At the r2SCAN ΔSCF level, a vacancy of W next to interstitial H in 2H-WSe2 (P63/mmc) (2H polytype, at the measured lattice, charge +1, atom: Se with 2 W at 2.46 to 2.55 Å, 2.6 Å from the defect) (remark: such values missed their lab check, which had only other elements; the ground state's spin is unsure) shows an initial-state contribution to the Se 3d core-level shift relative to the perfect crystal of -0.39 eV.